Compound, Case, Method, Result
TaCl5* on rutile TiO2(110) chlorinated with 2.6 on-top and 2.6 bridging Cl per nm², "molecular adsorption, coverage 0.87 nm⁻²", r2SCAN+rVV10, "min. d(Ta–Cl), adsorbate Ta to surface Cl 2.54 Å; min. d(Cl–Ti), adsorbate Cl to surface Ti 2.52 Å; largest change in tantalum-chlorine bond length on adsorption 0.280 Å"
TaCl5 on a Si(100)-(2×1) slab whose dimer atoms each carry one Cl, "molecular adsorption, coverage 0.85 nm⁻²", r2SCAN+rVV10, "min. d(Ta–Cl), adsorbate Ta to surface Cl 3.24 Å; largest change in tantalum-chlorine bond length on adsorption 0.048 Å"